Computed values

Crystal & Symmetry & System & Method & Remark & Quadrupole coupling eQVzz/h of ¹⁷O [MHz] \\
\hline
hafnium oxide & Pca2$_{1}$ & silicon incorporated on the hafnium sublattice adjacent to tantalum incorporated on the hafnium sublattice, charge -2, spin 1/2, about C1 symmetry, nucleus: O with 2 Hf at 2.01 to 2.21 Å and 1 Ta at 2.09 Å, 2.09 Å from the atom with the most spin & PBEsol on HSE06 geometries & the electron may be partly the host's own; the sign means little, as η is near 1 & 1.49 \\